Hg₆SSe₂Te₃ [Pm] / PBEsol / K0 46 GPa
Ag₂CdGeS₂Te₂ [Fmm2] / PET-OMat-S (machine-learned potential) / K0 44 GPa
NbVW [P3m1] / PBEsol / K0 228 GPa
K₂CdHgSb₂ [P6̄m2] / PBEsol / K0 24 GPa